Computed values

| Compound | Space group | Case | Functional | Remark | Surface energy [J/m2] |
|---|---|---|---|---|---|
| RuIrNi2Al4(11-20) surface | R-3m, #166 | 8.3 Å film | MACE-MPA-0 (machine-learned potential) | - | 1.7 |
| BaSr3Zn2(1 1 0) surface | C2/m, #12 | 8.6 Å film | HSE06 | doubtful: it includes the strain energy of another functional's geometry | 0.5 |
| RbHgTlCl6(11-20) surface | P312, #149 | 3.4 Å film | MACE-MPA-0 (machine-learned potential) | - | 0.1 |
| CoPt2Ni3(0 1 0) surface | Cm, #8 | 6.6 Å film | MACE-MPA-0 (machine-learned potential) | - | 2.1 |
| Mn5Fe2Ni3 | P4/mmm | (101) surface, 11.2 Å film | PET-OMat-S (machine-learned potential) | - | 2.2 |
| CoAl3(1 0 0) surface | P4_2/mnm, #136 | 12.4 Å film | LDA | doubtful: it includes the strain energy of another functional's geometry | 2.2 |
| HfZr3Pd2(1 1 0) surface | P4mm, #99 | 7.0 Å film | MS-PBEl | doubtful: it includes the strain energy of another functional's geometry | 1.8 |
| LiSn3BiTe5(11-20) surface | R3m, #160 | 8.8 Å film | PBEsol | - | 0.3 |